{"compound": "Hf2ZrZnP", "space_group": "Cmc21", "method": "BLYP", "remark": "doubtful: it includes the strain energy of another functional's geometry", "enthalpy of mixing ΔH_mix from the Cmcm end members Zr₃ZnP and Hf₃ZnP [meV/atom]": 1.925}
{"compound": "HfZr2ZnP", "space_group": "Cmc21", "method": "BLYP", "remark": "doubtful: it includes the strain energy of another functional's geometry", "enthalpy of mixing ΔH_mix from the Cmcm end members Zr₃ZnP and Hf₃ZnP [meV/atom]": -2.253}